With r2SCAN on HSE06 geometries, we obtain for a substitutional In impurity (In_{C}) in diamond (C) (charge 0, spin 1/2, about C3v symmetry, nucleus: C with 4 C at 1.52 to 1.54 Å, 3.66 Å from the atom with the most spin, mean of 3 alike) (remark: in a test radical the isotropic part was over 25% off the all-electron value) an isotropic ¹³C hyperfine coupling constant of 7.22 MHz and an anisotropic ¹³C HFC A_aniso (A∥ = A_iso + 2A_aniso) of 1.76 MHz.
With r2SCAN on HSE06 geometries, we obtain for the C–Mg complex (Cᵢ–Mg_{Si}) in 4H-SiC in P6₃mc, No. 186 (4H polytype, charge +1, spin 1/2, on the quasi-cubic site of Si, about Cs symmetry, nucleus: C with 1 C at 1.52 Å and 3 Si at 1.91 to 1.95 Å, 1.52 Å from the atom with the most spin) (remark: in a test radical the isotropic part was over 25% off the all-electron value) an isotropic ¹³C hyperfine coupling constant of 3.86 MHz and an anisotropic ¹³C HFC A_aniso (A∥ = A_iso + 2A_aniso) of 6.95 MHz.